Simulation summary

At the r2SCAN level, an O atom (bonded to 3 Ga at 1.81 to 1.94 Å) (the higher in coupling of 2 such) in amorphous Ga2O3 (a-Ga2O3) (defect-free, quenched sample 1) (remark: such values missed their lab check; a learned potential made the glass) shows a ¹⁷O quadrupole coupling constant (C_Q) of 5.81 MHz and a quadrupolar asymmetry parameter ηQ of 0.24.